Computed values

- Si DB backed by three O atoms near the Si$_{0.75}$Ge$_{0.25}$(110)/SiO$_2$ interface, Si$_{0.75}$Ge$_{0.25}$ strained to Si, 4.3 Å into the amorphous SiO2 from interface 2, total charge 0, reaction: Si-H + NH3 → Si-NH2 + H2: RPBE (remark: one path at one site in one model; an end point may not be fully relaxed; may include a change elsewhere in the stack; more than one step, with one saddle converged; not checked against measurements) transition-state energy E$_{TS}$ referenced to the isolated neutral passivated dangling bond and NH$_3$(g) 2.27 eV